HLE17 gives TiCoCuAl (space group Pmmm) a density of states within about 0.2 eV of the Fermi energy of 0.813 states/eV per atom and an average band velocity magnitude at EF of 3.188 10⁵ m/s. HISS predicts that MgAl₅ (space group P6̄2m) (remark: doubtful) has a density of states within about 0.2 eV of the Fermi energy of 0.376 states/eV per atom. hybrid DFT (HSE06) predicts that Pd₅Ag (space group P4/mmm) has a density of states within about 0.2 eV of the Fermi energy of 0.988 states/eV per atom. DFT (LDA) gives Ge₅C (space group I4̄m2) a density of states within about 0.2 eV of the Fermi energy of 0.087 states/eV per atom. DFT (r2SCAN) predicts that BaHfAs₂ (space group R3̄m) has a density of states within about 0.2 eV of the Fermi energy of 0.127 states/eV per atom. r2SCAN+SOC predicts that Mg3PtAu2 (space group P4/mmm) has a density of states within about 0.2 eV of the Fermi energy of 0.289 states/eV per atom. LAK gives Sc₂RhZn (space group Fm3̄m) a density of states within about 0.2 eV of the Fermi energy of 0.529 states/eV per atom and an average band velocity magnitude at EF of 5.943 10⁵ m/s. hybrid DFT (HSE06) predicts that FrPdO₂ (space group Cmcm) has a density of states within about 0.2 eV of the Fermi energy of 0.459 states/eV per atom.